{"formula": "potassium hexafluorobismuthate", "sg": "R-3", "xc": "GGA-PBEsol", "density [g/cm³]": 4.625, "mean distance to the nearest neighbour [Å]": 2.124, "lattice constant a [Å]": 7.655, "lattice constant c [Å]": 7.683, "mean distance from the Bi site to its 6 nearest neighbours [Å]": 2.015}
{"formula": "Cu2HgGeTe4", "sg": "C2", "xc": "r²SCAN", "density [g/cm³]": 6.570, "mean distance to the nearest neighbour [Å]": 2.606, "expt.": "Cu2HgGeTe4 (stannite, I-42m): density 6.783 g/cm³ (300 K, X-ray)"}
{"formula": "InAl3BP5", "sg": "R3m", "xc": "r²SCAN", "density [g/cm³]": 3.036, "mean distance to the nearest neighbour [Å]": 2.273, "lattice constant a [Å]": 3.809, "lattice constant c [Å]": 47.21, "mean distance from the P site to its first shell of neighbours [Å]": 2.344}
{"formula": "Pr2CoCrO6", "sg": "R-3", "xc": "GGA-PBEsol", "density [g/cm³]": 7.543, "mean distance to the nearest neighbour [Å]": 2.002, "lattice constant a [Å]": 5.413, "lattice constant c [Å]": 12.72, "mean distance from the Pr site to its 9 nearest neighbours [Å]": 2.543}
{"formula": "C8H9NSe", "sg": "P-1", "xc": "HSE06+D3", "density [g/cm³]": 1.623, "mean distance to the nearest neighbour [Å]": 1.150, "lattice constant a [Å]": 6.225, "lattice constant b [Å]": 7.903, "lattice constant c [Å]": 8.634, "mean distance from the Se site to its first shell of neighbours [Å]": 1.804}
{"formula": "MgPbSnSe3", "sg": "P3m1", "xc": "r²SCAN", "density [g/cm³]": 6.288, "mean distance to the nearest neighbour [Å]": 2.907, "lattice constant a [Å]": 4.161, "lattice constant c [Å]": 10.34, "mean distance from the Se site to its 6 nearest neighbours [Å]": 2.961}
{"formula": "Cu2CoAl4", "sg": "P4/mmm", "xc": "r²SCAN", "density [g/cm³]": 5.135, "mean distance to the nearest neighbour [Å]": 2.483, "lattice constant a [Å]": 4.064, "lattice constant c [Å]": 5.757, "mean distance from the Cu site to its 8 nearest neighbours [Å]": 2.490}
{"formula": "Mn2Fe3Al", "sg": "P4/mmm", "xc": "GGA-PBEsol", "density [g/cm³]": 7.653, "mean distance to the nearest neighbour [Å]": 2.404, "lattice constant a [Å]": 2.795, "lattice constant c [Å]": 8.453, "mean distance from the Mn site to its 14 nearest neighbours [Å]": 2.574}
{"formula": "1T-tantalum diselenide", "xc": "r²SCAN+D3(BJ)", "density [g/cm³]": 8.509, "mean distance to the nearest neighbour [Å]": 2.592, "lattice constant a [Å]": 3.485, "lattice constant c [Å]": 6.286, "mean distance from the Ta site to its 6 nearest neighbours [Å]": 2.592, "expt.": "density 8.569 g/cm³ (1T), a = 3.477, c = 6.272 Å (1T)"}
{"formula": "Cd2Sn2S3Se", "sg": "R-3m", "xc": "r²SCAN", "density [g/cm³]": 5.738, "mean distance to the nearest neighbour [Å]": 2.824, "lattice constant a [Å]": 4.027, "lattice constant c [Å]": 39.41, "mean distance from the Cd site to its 6 nearest neighbours [Å]": 2.773}
{"formula": "HfZr3VO10", "sg": "R3m", "xc": "r²SCAN", "density [g/cm³]": 6.999, "mean distance to the nearest neighbour [Å]": 2.136, "lattice constant a [Å]": 3.554, "lattice constant c [Å]": 43.14, "mean distance from the V site to its 8 nearest neighbours [Å]": 2.092}
{"formula": "TaW2", "sg": "Cmmm", "xc": "r²SCAN", "density [g/cm³]": 18.37, "mean distance to the nearest neighbour [Å]": 2.764, "lattice constant a [Å]": 4.538, "lattice constant b [Å]": 13.61, "lattice constant c [Å]": 3.211, "mean distance from the W site to its 8 nearest neighbours [Å]": 2.776}